DFT results

[r2SCAN] Sc solute at the Cu(111)∥bcc-Ta(110) CSL interface, preferred site, one solute per 0.78 nm², interface cell of 14:10 surface cells, relative rotation 10.2°, strain applied to Ta 3.1% and -2.7% (remark: an idealized interface, with no sites tried inside the Ta): solute-to-nearest-Cu distance for the Sc solute = 2.58 Å, Bader charge of the Sc solute = 1.52 e, atomic volume of the Sc solute (Voronoi) = 13.2 Å3